First-principles data

Ga substituting for Si at the interface between CaF$_{2}$ and the Si(111) substrate, 1.95×10¹⁴ atoms/cm² by HSE06 (remark: a nearly equal site gives another shift; includes band bending; this method puts another site lower; an idealized interface; this method failed its lab check) → potential step from the dopant (rise of CaF2's bands against Si's) 0.44 eV
Y$_{2}$C(0001)/rhombohedral InSe(0001) Schottky contact by r²SCAN+rVV10 with HSE06 band edges (remark: this method failed a lab check: a barrier's change between two metals on one substrate) → electron barrier -0.22 eV, hole barrier 1.34 eV
F-43m BeSe(110) on I41/a SrZnF4(112) by r²SCAN+rVV10 with HSE06 band edges → valence offset (film less substrate) 4.44 eV, conduction offset (film less substrate) 0.12 eV
WSi$_{2}$/Si(110), with Pd segregated at the interface by r²SCAN with HSE06 band edges (remark: this method failed its lab check) → electron barrier 0.55 eV, hole barrier 0.57 eV
Sr$_{0.5}$Pb$_{0.5}$Zr$_{0.75}$Sn$_{0.25}$O$_{3}$–Ca$_{0.5}$Pb$_{0.5}$HfO$_{3}$ heterointerface, (001) orientation, at the in-plane lattice constant of BaHf$_{0.75}$Ti$_{0.25}$O$_{3}$ by a dielectric-dependent hybrid with spin–orbit coupling (remark: this method failed a lab check: barrier for electrons) → electron barrier from the first layer into the second 0.192 eV
Mn in place of Al or Ga at the interface of Al0.25Ga0.75As on GaAs(001), 1.56×10¹⁴ per cm² by r2SCAN → energy relative to the main interface site (in place of Ga, in the interior of GaAs) -0.02 eV, energy relative to the main interface site (in place of Ga, in the seventh atomic layer of GaAs) -0.01 eV, energy relative to the main interface site (in place of Ga, in the third atomic layer of GaAs) 0.00 eV, energy relative to the main interface site (in place of Ga, in the first atomic layer of GaAs) 0.00 eV, energy relative to the main interface site (in place of Ga, in the second atomic layer of Al0.25Ga0.75As) 0.01 eV, energy relative to the main interface site (in place of Al, in the second atomic layer of Al0.25Ga0.75As) 0.00 eV
V$_{2}$AlC(0001) on BaTiF$_{6}$(11$\bar{2}$0) by r²SCAN+rVV10 (remark: this method failed a lab check: work of separation) → work of separation 1.14 J/m²
P-4m2 InGaAs2(100) [zincblende (110)] on I-42d CdSnAs2(110) by r²SCAN+rVV10 → work of separation 1.44 J/m², shortest distance across 2.43 Å, interface dipole 0.13 eV
SrZrN$_{2}$(10$\bar{1}$4)/CuAlS$_{2}$(101) heterointerface by r²SCAN+rVV10 with HSE06 band edges → valence offset (film less substrate) 0.95 eV, conduction offset (film less substrate) -1.04 eV
a-Ti$_{0.9}$Si$_{0.1}$O$_{2}$ in contact with GaN by r²SCAN with hybrid band edges (remark: a learned potential made the glass; this method failed a lab check: barrier for electrons) → electron barrier 0.773 eV
Ca(111) on Tm$_{2}$O$_{2}$S(0001) by r²SCAN+rVV10 → shortest distance across 2.30 Å, interface dipole 1.05 eV
Fm-3m TiC(100) on R-3m Bi2Se3(0001) by r²SCAN+rVV10 (remark: this method failed a lab check: work of separation) → work of separation 0.41 J/m²
Sc$_{3}$CoC$_{4}$/CdSe(10$\bar{1}$0) by r²SCAN with HSE06 band edges (remark: this method failed its lab check) → electron barrier 0.11 eV, hole barrier 1.30 eV
tetragonal MoO$_{2}$(100)/PtF$_{4}$(100) Schottky contact by r²SCAN+rVV10 with HSE06 band edges (remark: this method failed a lab check: a barrier's change between two metals on one substrate) → electron barrier 1.22 eV, hole barrier 2.08 eV
Hg0.3125Mg0.6875Se/Al0.25Ga0.75Sb on CdSe(110) by HSE06 with spin–orbit coupling → hole barrier from the first layer into the second -1.590 eV, calculated first layer's gap 1.763 eV, calculated second layer's gap 0.876 eV
Al$_{0.25}$Ga$_{0.75}$Sb–Al$_{0.125}$Ga$_{0.875}$Sb heterointerface, (001) orientation, at the in-plane lattice constant of In$_{0.0625}$Al$_{0.9375}$Sb by HSE06 with spin–orbit coupling → electron barrier from the first layer into the second -0.110 eV, hole barrier from the first layer into the second -0.066 eV, calculated first layer's gap 0.733 eV, calculated second layer's gap 0.557 eV
ZnSnP$_{2}$(110)/CdTe(110) heterointerface by r²SCAN+rVV10 with HSE06 band edges → valence offset (film less substrate) 0.41 eV, conduction offset (film less substrate) 0.83 eV
LaZn/Si(001) by r²SCAN with HSE06 band edges (remark: this method failed its lab check) → electron barrier 0.15 eV, hole barrier 0.97 eV
hexagonal NbN(10$\bar{1}$0) on TiRu(110) by r²SCAN+rVV10 → work of separation 3.99 J/m², shortest distance across 1.92 Å, contact potential 0.79 eV
Pd$_{5}$B$_{2}$/Si(110) by r2SCAN → interface energy -0.43 J/m²
P42/mnm MgF2(100) on Fm-3m TiC(100) by r²SCAN+rVV10 (remark: an idealized interface; this method failed its lab check) → inverse interface capacitance with relaxed ions -1.4 m²/F, added equivalent oxide thickness with relaxed ions -0.5 Å
Ga$_{2}$S$_{3}$(010) on Si(100) by r²SCAN+rVV10 → shortest distance across 2.19 Å, interface dipole 0.62 eV
In$_{0.125}$Al$_{0.875}$As–In$_{0.375}$Al$_{0.625}$P heterointerface, (001) orientation, at the in-plane lattice constant of GaAs by HSE06 with spin–orbit coupling → electron barrier from the first layer into the second -0.117 eV, hole barrier from the first layer into the second 0.389 eV, calculated first layer's gap 1.869 eV, calculated second layer's gap 2.141 eV
Fd-3m Ge(100) on R-3m KLaTe2(01-12) by r²SCAN+rVV10 with HSE06 band edges → valence offset (film less substrate) 1.46 eV, conduction offset (film less substrate) 0.17 eV